| Formula | Space group | System | Functional | Remark | Result |
|---|---|---|---|---|---|
| Si–O scission in SiF₃–OAl(OH)₃⁻ by HF in aqueous solution (cluster model for Al-bearing silicate) | - | with 3 extra explicit water molecules and 1 M etchant, via an associative route | PBE0-D3(BJ)/SMD//B3LYP-D4 | this method missed its lab check; includes the metal's uptake of water; the metal may hold too few waters; forms with a further bridge, which can be much lower, were left out | ΔGRC relative to isolated reactants (T = 25 °C) -2.1 kJ/mol; ΔG‡(TS1) vs. separated reactants (Si–F formation, 25 °C) 20.7 kJ/mol; Gibbs free energy at 25 °C of adduct intermediate Int1 referenced to the infinitely separated reactants -9.0 kJ/mol; free energy of the second transition state (2 hydrogen transfers) with respect to the isolated reactants at 25 °C 3.6 kJ/mol; ΔG of the second intermediate vs. separated reactants (adduct, 25 °C) -0.4 kJ/mol; G(TS3, Si-O forming) − G(separated reactants) at 25 °C 15.7 kJ/mol |
| a-SiO₂ (4.1 OH/nm²) | - | Si atom (in F2Si; bonded to 2 F, and to 2 O of the surface) of the adsorbed product of the step O-H* + O-SiF3* → (O)2SiF2* + HF (earlier: SiF4 binds at O-H and loses F as HF), at a coverage of 0.69/nm² | r2SCAN on r2SCAN+rVV10 geometries | one small patch, and a learned potential made the glass; the surface is metastable, as it has a lower form; the product may have lower forms | ground-state q_Bader(Si) 3.25 e; atoms-in-molecules (AIM) charge on Si with the core vacancy present and its charge counted 3.56 e; adsorbate Bader electron gain in the core-hole state (overstates charge transfer) 0.43 |
| amorphous Ga-Zn-O with Ga:Zn = 5:1 | - | O atom (neighbours Ga at 1.86 Å (which has 4 O), Ga at 1.90 Å (5 O), Ga at 2.13 Å (5 O), Zn at 2.15 Å (3 O); 3.45 Å from the defect) at an O vacancy (charge 0; the missing O was bonded to 2 Ga and 1 Zn; nearest metals Zn at 1.6 Å, Ga at 1.7 Å, Ga at 1.7 Å, Ga at 3.2 Å and Ga at 3.7 Å), 1 eV smearing, energy calibration from the experimental ZnO peak position | r2SCAN with half a core hole | not checked against measurements; a learned potential made the glass | O K-edge XAS peak cross-section (1st of 2 peaks) 1.17 Mb; O K-edge XANES peak height (absolute cross section, 2nd of 2 peaks) 1.01 Mb |
| amorphous In-Ga-O with In:Ga = 1:1 | - | O atom (bonded to 1 In and 2 Ga; 2.54 Å from the defect) at an O vacancy (charge 0; the missing O was bonded to 3 In and 1 Ga; nearest metals In at 1.7 Å, In at 2.0 Å, In at 2.4 Å, Ga at 2.4 Å and Ga at 3.4 Å) | HSE06 on r2SCAN geometries | such values missed their lab check; a learned potential made the glass | ¹⁷O quadrupolar coupling constant C_Q 6.53 MHz |
| amorphous In-Ga-Zn oxide (In:Ga:Zn = 2:3:1) | - | O atom (neighbours Ga at 1.90 Å (which has 5 O), Ga at 1.99 Å (5 O), In at 2.22 Å (6 O), In at 2.37 Å (6 O)), defect-free, quenched sample 2, 1 eV broadening, energy scale calibrated to ZnO's measured peak | r2SCAN with a full core hole | such values missed their lab check; a learned potential made the glass | O K-edge onset energy (σ = 0.25 Mb) 532.63 eV; spectral centroid Ec of the oxygen K-edge absorption in the range 528 to 548 eV 538.69 eV; energy of the 1st of 3 peaks in the oxygen K-edge X-ray absorption spectrum 534.1 eV; O K-edge NEXAFS peak energy (2nd peak out of 3) 538.4 eV; energy position of peak 3 of 3 in the O K-edge absorption spectrum 543.2 eV |
| amorphous 2:1:3 indium-gallium-zinc oxide | - | O atom (bonded to 4 In; 3.02 Å from the defect) at interstitial H (charge -1; as a hydroxyl; nearest metals Zn at 2.5 Å, Zn at 2.6 Å, Zn at 2.6 Å, Ga at 2.7 Å and In at 2.7 Å) | HSE06 on r2SCAN geometries | such values missed their lab check; a learned potential made the glass; it may ionize in a larger cell; metals trap two of the electrons, and in HSE06 such forms are almost never as stable as charge +1; the sign means little, as η is near 1 | ¹⁷O quadrupolar coupling constant C_Q -1.90 MHz |
| (011̄2) facet of InF₃ | - | reaction In* + DME(g) → In(DME)* (DME = 1,2-dimethoxyethane) at a top In atom (originally bonded to 6 F), surface area of 1.17 nm² per cell | r2SCAN+rVV10 | not checked against measurements | ligand uptake energy (negative = exothermic) -1.42 eV |
| amorphous 4:1:1 indium-gallium-zinc oxide | - | O atom (bonded to 4 In and 1 Zn; 3.19 Å from the defect) at an O vacancy holding one H (charge +1; as H on metal; the missing O was bonded to 4 In; nearest metals In at 2.1 Å, In at 2.2 Å, In at 2.3 Å, In at 2.8 Å and In at 3.8 Å) | DFT-r2SCAN | such values missed their lab check; a learned potential made the glass; the sign means little, as η is near 1 | ¹⁷O quadrupolar coupling constant C_Q -1.03 MHz; asymmetry ηQ of the quadrupole coupling tensor 0.95 |
| bixbyite In₂O₃ | - | N_O-Mo_In complex, charge +2, C1 symmetry, local vibrational mode: the 3rd highest of 4 found about its light atoms, mostly of atoms other than the defect's N, in a phonon gap | RPBE at r2SCAN's lattice | its lab check passed, but had no case like this | harmonic vibrational frequency 280 cm-1 |
| bare monoclinic ZrO2(001) | - | etch step COF2(g) → COF (on 1 O and 1 Zr) + F (on 2 Zr), with the surface's Zr-O and Zr-O formed, and Zr-O parted (COF2 breaking its C-F bond), 1.07 nm² cell | r2SCAN+rVV10 | not checked against measurements; the surface is metastable, as it has a lower form | reactant adsorption energy before reaction (negative means binding) -0.71 eV; product energy with respect to the separated reactants -3.76 eV |
| hexagonal La₂O₃ | - | Si_La-F_O complex, charge +1, spin 1/2, on the O site with 6 La at a mean 2.73 Å, about C1 symmetry, nucleus: O with 4 La at 2.32 to 2.43 Å, 4.57 Å from the atom with the most spin | DFT-HSE06 | this charge is never the stable one; the cell is far too small for this state | isotropic hyperfine interaction with the oxygen-17 nucleus -2.62 MHz; anisotropic ¹⁷O hyperfine coupling constant b (A∥ = a + 2b) -4.27 MHz; CQ(¹⁷O) 0.98 MHz; asymmetry of the EFG tensor 0.84; net unpaired spin inside the atomic Voronoi polyhedron 0.080 electrons; p contribution to the site's PAW-sphere spin magnetisation 0.017 electrons |
| the Σ3 (11-1)/(-1-15)[1-10] asymmetric tilt grain boundary in fcc Cu | - | pulled along its normal at 0 K with the lateral lattice held, 39-site bicrystal 2.5 Å across at its narrowest with boundaries 14 Å apart, 450 eV cutoff | RPBE | not checked against measurements; usually a few % past an instability | ideal tensile strength σ_max (peak normal stress) 13.2 GPa |
| HfZrO4 | Pc | F on O's site next to W on Hf's site, polar orthorhombic phase, Hf and Zr in alternate (001) planes, charge +1, spin 1, on the O site with 2 Hf and 1 Zr at a mean 2.11 Å, about C1 symmetry, nucleus: O with 1 W at 2.07 Å, 2 Zr at 2.15 to 2.28 Å and 1 Hf at 2.23 Å, 2.07 Å from the atom with the most spin | DD-PBE0 on HSE06 geometries | - | isotropic hyperfine interaction with the oxygen-17 nucleus 1.15 MHz; anisotropic ¹⁷O hyperfine coupling constant b (A∥ = a + 2b) 2.13 MHz; net unpaired spin inside the atomic Voronoi polyhedron 0.066 electrons |
| amorphous 1:3:6 indium-gallium-zinc oxide | - | O atom (bonded to 2 Ga and 1 Zn; 3.61 Å from the defect) at interstitial H (charge +1; as a hydroxyl; nearest metals Zn at 2.5 Å, Ga at 2.7 Å, In at 2.8 Å, Zn at 3.0 Å and Zn at 3.1 Å) | DFT-r2SCAN | not checked against measurements; a learned potential made the glass; without the cell's charged background, about 0.2 eV higher per unit of positive charge; with the core hole its sign may differ | O 1s BE shift (initial state only) vs. mean O BE of the defect-free film 0.17 eV; initial-state chemical shift of the O 1s XPS binding energy from the same atom's defect-free value -0.07 eV |
| reaction Al(acac)Cl2* → Al(acac)Cl* + Cl* on Al-terminated Ni2Al3(10-11) | - | acac: acetylacetonate | RPBE//rev-vdW-DF2 | - | transition-state energy relative to the adsorbed reactant 0.07 eV; transition-state energy referenced to the vapor-phase reactant -0.95 eV |
| Ru_3 on hydroxylated m-HfO₂(1̄11) (2.3 terminal and 2.3 bridging OH groups per nm²) | - | most stable flat-lying geometry | r2SCAN+rVV10 | - | closest Ru···Ru contact within the cluster 2.36 Å; d_min(O_surf) 2.16 Å; cluster net charge from Bader analysis 0.34 e; net Hirshfeld spin moment of the cluster 6.0 μ_B; energy to detach the cluster from the support with its shape held frozen (positive if bound) 3.95 eV |
| Ge | - | point defect Mnᵢ, at the measured lattice, charge +1, spin 2, about C3v symmetry, nucleus: Ge with 4 Ge at 2.43 to 2.44 Å, 5.02 Å from the atom with the most spin, mean of 3 alike | DD-PBE0 on HSE06 geometries | - | net unpaired spin inside the atomic Voronoi polyhedron 0.015 electrons |
| hydroxylated rutile SnO₂(110) with 4.7 terminal and 4.7 bridging OH groups per nm² | - | reaction O-H* + SnCl2 → O-SnCl* + HCl (first ligand exchange), A = 1.29 nm² per surface cell | r2SCAN+rVV10 | this method missed its lab check on barriers; a lower path may exist; sensitive to the slab's thickness | ΔETS with reactants at infinite separation as reference -0.50 eV; activation energy of the reverse reaction starting from the adsorbed products 0.13 eV |
| clean Ru(0001) | - | Cl atom (bonded to P, and to Ru of the surface; one of 2 alike) of intact adsorbed PCl3, at a coverage of 0.99/nm² | RPBE ΔSCF on r2SCAN+rVV10 geometries | its lab check passed, but had no case like this; at best metastable, as a reacted form is lower | Cl 2p3/2 core-level binding energy relative to EF (calibrated against one experimental peak) 198.97 eV |
| amorphous 5:1:6 indium-gallium-zinc oxide | - | O atom (neighbours Ga at 1.87 Å (which has 4 O), In at 2.13 Å (6 O), In at 2.35 Å (6 O), In at 2.43 Å (5 O)), quenched, defect-free, sample ID 7, 1 eV broadening applied, energy calibrant: measured ZnO peak | r2SCAN with a full core hole | such values missed their lab check; a learned potential made the glass | O K-edge onset energy (σ = 0.25 Mb) 531.61 eV; spectral centroid Ec of the oxygen K-edge absorption in the range 528 to 548 eV 538.37 eV; energy of the 1st of 3 peaks in the oxygen K-edge X-ray absorption spectrum 533.4 eV; O K-edge NEXAFS peak energy (2nd peak out of 3) 535.5 eV; energy position of peak 3 of 3 in the O K-edge absorption spectrum 537.8 eV |
| amorphous In-Zn-O with In:Zn = 2:1 | - | In atom (with a share of the trapped electrons; neighbours O at 2.20, 2.20, 2.25 and 2.30 Å; nearest metal Zn at 2.60 Å; 1.84 Å from the defect) at an O vacancy (charge 0; the missing O was bonded to 1 In and 2 Zn; nearest metals Zn at 1.7 Å, In at 1.8 Å, Zn at 2.4 Å, In at 3.5 Å and In at 3.5 Å) | LAK on r2SCAN geometries | such values missed their lab check, which had only other elements; a learned potential made the glass; includes a lasting rearrangement of the glass | ¹¹⁵In quadrupolar coupling constant C_Q -256 MHz; asymmetry ηQ of the quadrupole coupling tensor 0.73 |
| Mo_i in amorphous ZrSiO₄ | - | q = +5, midgap Fermi level, mean over the most stable site in each supercell | HSE06 on r2SCAN geometries | not checked against measurements; a learned potential made the glass | incorporation energy relative to an isolated Mo atom -3.94 eV |
| α-Al₂O₃ | - | Cuᵢ-Zn_Al complex, charge +1, spin 1/2, about C1 symmetry, nucleus: O with 3 Al at 1.85 to 2.03 Å, 1 Cu at 1.96 Å and 1 Zn at 2.13 Å, 1.96 Å from the atom with the most spin | DFT-HSE06 | the sign means little, as η is near 1 | CQ(¹⁷O) -1.75 MHz; asymmetry of the EFG tensor 0.97 |
| the aqueous cleavage of the Sn-O bond of Sn(OH)3-OSn(OH)2CH3 (a cluster model of a tin-oxo resist) by HCl | - | 3 further explicit waters, etchant at 1 mol/L, its parts already together, a path on which the metal first binds the new group | PBE0-D3(BJ)/SMD//B3LYP-D4 | this method missed its lab check; the change with temperature is unreliable; the metal has fewer neighbors than in many solids, so may react far more easily than its film; the metal may hold too few waters; ωB97M-V's barriers on metals are below measured ones; forms with a further bridge, which can be much lower, were left out | lg(k/s⁻¹) per bond from Eyring theory at 80 °C and c(preassociated etchant) = 1 mol/L 7.7 |